Calculated properties

We ran r²SCAN+rVV10 on an M-phase (P21/c) ZrO2 (-111) film with 5 layers of metal ions and vacuum on both sides (with 1 NH3 taken up on each face per 44 Å² cell) (remark: not checked against measurements; sensitive to the arrangement of H) and found that its size of the vacuum-level shift from one face to the other is 0.00 eV and its ionization potential change ΔI compared with the bare slab (bulk valence band top to vacuum level, both faces averaged) is -1.48 eV.